crystal  space group  functional  mean nearest-neighbour (NN) distance of niobium for a coordination number of 13 [angstrom]  mean nearest-neighbour (NN) distance of tantalum for a coordination number of 13 [angstrom]
Ta3NbPt4Si4  Pm  r²SCAN  2.899  2.896